First-principles data

Q: What does PBEsol on HSE06 geometries give for the O-Sn pair (O(As)–Sn(Ga)) in zinc-blende gallium arsenide (charge +1, spin 1/2, about C3v symmetry, nucleus: As with 4 Ga at 2.44 to 2.46 Å, 4.81 Å from the atom with the most spin, mean of 3 alike) (remark: this charge is never the stable one; rough, as it's sensitive to the k-mesh)?
A: The quadrupole coupling constant e²qQ/h of ⁷⁵As is -5.74 MHz.